PET-OMat-S (machine-learned potential) gives Zr4CoPt (P4/mcc) a bulk modulus of 119 GPa.
DFT (r2SCAN) predicts that the Cd_Mg defect in MgNi2AuN (P4/mmm) (1-in-6 replacement) has a density of states within about 0.4 eV of the Fermi level of 0.613 states/eV per atom.
HISS predicts that the (010) surface plane of CuAlSeTe (Cc) (d_slab = 4.1 Å) has a computed smallest direct gap of 3.672 eV.
DFT (r2SCAN) gives ZrSc5Fe4Cu2 (I4/mmm) a formation energy of -0.04 eV per atom.
DFT (r2SCAN) predicts that the Mg_Zn defect (site 2 of 2) in CaZn (P6_3/mmc) (1-in-16 replacement) has a substitution energy of 0.85 eV.
DFT (PBEsol) gives Se substituting for S (next to 3 Cd and 1 Mn) in Cd4MnS5 (I-4) (1 in 15) a net spin moment of the cell of 15 μB and a largest spin moment on one atom of 4.126 μB.
SevenNet-0 (machine-learned potential) predicts that La10N2O4Se7S (Cm) has a bulk modulus of 65 GPa.
r2SCAN+rVV10 gives a two-dimensional (2D) nanosheet of MoTlOCl4 (C2) (thickness 1 layer) a formation energy of -1.37 eV per atom.
HISS predicts that HCuTlSeO5 (P2_1/m) (remark: not the ground state) has a computed gap between filled and empty levels of 4.422 eV and a largest spin moment on one atom of 0.810 μB.
DFT (r2SCAN) gives the Cd_Zn defect in Ag2ZnGeS4 (Pmn2_1) (1-in-4 replacement) a lattice constant a of 7.525 Å, a lattice constant b of 7.097 Å, a lattice constant c of 6.540 Å, a mean distance from the doped site to its 4 nearest neighbours of 2.542 Å and a change in volume per atom of 1.691 %.
HSEsol predicts that the (100) surface plane of Rb2SiH5F (I4mm) (d_slab = 5.7 Å) has a computed band gap of 3.54 eV.
MACE-MPA-0 (machine-learned potential) predicts that CuMgP2O7 (C2/c) has a volume of 11.2 Å³ per atom.
PBEsol+DMFT predicts that Fe5Co (P4/mmm) has a largest lasting moment of a d shell in the paramagnet of 1.998 μB and a largest instantaneous moment of a d shell of 2.445 μB.
r2SCAN+D3(BJ) predicts that the (10-10) surface plane of La6ZnBi2 (P-62m) (d_slab = 15.0 Å) has a surface energy of 0.97 J/m².
DFT (PBEsol) predicts that GeSb2Te4 (R-3m) has a density of states within about 0.4 eV of the Fermi level of 0.470 states/eV per atom.
DFT (r2SCAN) gives the C_N defect in Na5WNO4 (Cmc2_1) (1-in-4 replacement) a net spin moment of the cell of 1 μB and a largest spin moment on one atom of 0.403 μB.
SevenNet-l3i5 (machine-learned potential) gives the (100) surface plane of Cs2AuH5 (I4mm) (d_slab = 12.4 Å) a surface energy of 0.15 J/m².
hybrid DFT (HSE06) gives LiBaP (P-6m2) a computed band gap of 1.37 eV.
OFR2 gives the (100) surface of LaPtInGa2 (P4/nmm) (8.8 Å film) a density of states within about 0.2 eV of the Fermi level of 0.608 states/eV per atom.
DFT (r2SCAN) predicts that LiY (Cmmm) has a volume of 26.2 Å³ per atom.
r2SCAN+rVV10 gives the (010) surface plane of Fe3Si4 (C2/m) (d_slab = 5.4 Å) a computed band gap of 0.00 eV.
rVV10 predicts that a neutral Nb vacancy in VNbO4 (P-6m2) (24-atom cell, from the pure elements) has a formation energy of 5.56 eV.
HISS gives TaW2S4Se2 (Cm) a density of states within about 0.2 eV of the Fermi level of 0.250 states/eV per atom.
DFT (r2SCAN) gives NaLi2Nb3Rh3In3 (Imm2) (remark: doubtful) a hole mass (harmonic mean over directions) of 0.330 m_e.